Q: What does r2SCAN-D4/SMD//B3LYP-D4 give for the aqueous cleavage of the Si-Si bond of Si(OSiH3)3-SiH3 (a cluster model of silicon under its native oxide) by HF (3 extra explicit H2O, [etchant] = 1 M, associative pathway) (remark: this method missed its lab check)?
A: The Gibbs free energy of activation ΔG‡ at 25 °C for the greatest climb from the reactants or any previously reached minimum is 99.3 kJ/mol and the log10 of the per-bond transition state theory rate in s⁻¹ at 25 °C in 1 M etchant is -4.6.

Q: What does ωB97M-V/SMD//B3LYP-D4 give for the aqueous cleavage of the Ge-O bond of GeH3-OH by H3PO4 (3 further explicit waters, etchant at 1 mol/L, an alternative to the lowest path found, associative path) (remark: this method missed its lab check; rough, as a constrained structure stands in for a saddle; a structure keeps a stray imaginary mode)?
A: The Gibbs free energy of activation ΔG‡ at 25 °C for the greatest climb from the reactants or any previously reached minimum is 54.2 kJ/mol.

Q: What does ωB97M-V/SMD//B3LYP-D4 give for the aqueous cleavage of the In-O bond of [In(OH)3-OSi(OH)3]⁻ (a cluster model of a silicate of In) by HF (3 further explicit waters, etchant at 1 mol/L, a path on which the metal first binds the new group) (remark: this method missed its lab check; the metal has fewer neighbors than in many solids, so may react far more easily than its film; the metal may hold too few waters; ωB97M-V's barriers on metals are below measured ones; forms with a further bridge, which can be much lower, were left out)?
A: The Gibbs free energy of activation ΔG‡ at 25 °C for the greatest climb from the reactants or any previously reached minimum is 40.0 kJ/mol and the log10 of the per-bond transition state theory rate in s⁻¹ at 25 °C in 1 M etchant is 5.8.

Task: estimate the PBE0-D3(BJ)/SMD//B3LYP-D4 result for the aqueous-phase H₂O₂ oxidation of the SiH₂(OH)-SiF₃ cluster model of Si at its Si-Si bond (explicit solvation by 3 extra waters, 1 molar etchant, oxidation in more than one elementary step) (remark: this method missed its lab check).
Answer: Gibbs free energy of activation ΔG‡ at 25 °C for the greatest climb from the reactants or any previously reached minimum 36.3 kJ/mol and log10 of the per-bond transition state theory rate in s⁻¹ at 25 °C in 1 M etchant 6.4